{"formula": "SrCaMg₄As₂P₂", "sg": "Cmmm", "xc": "MACE-MPA-0 (machine-learned potential)", "energy of formation [eV/atom]": -0.77}
{"formula": "Sc₂NbVO₈", "sg": "Amm2", "xc": "r2SCAN meta-GGA", "energy of formation [eV/atom]": -3.21}
{"formula": "LiAg₅Sc₂Bi₄", "sg": "C2/m", "xc": "PET-MAD-S 1.6 (machine-learned potential)", "energy of formation [eV/atom]": -0.23}
{"formula": "ScB4", "sg": "P4/mbm", "xc": "r2SCAN meta-GGA", "energy of formation [eV/atom]": -0.54}
{"formula": "Hf₂ZrTiO₂", "sg": "C2/m", "xc": "r2SCAN meta-GGA", "energy of formation [eV/atom]": -1.91}
{"formula": "CaPtAuAl2", "sg": "P4/nmm", "xc": "r²SCAN+SOC", "remark": "doubtful: it includes the strain energy of another functional's geometry", "energy of formation [eV/atom]": -0.90}
{"formula": "SnGeTeS3", "sg": "P1", "xc": "HSE06 hybrid DFT", "energy of formation [eV/atom]": -0.29}
{"formula": "ZrCoHg", "sg": "P-62m", "xc": "WC", "remark": "doubtful: it includes the strain energy of another functional's geometry", "energy of formation [eV/atom]": -0.18}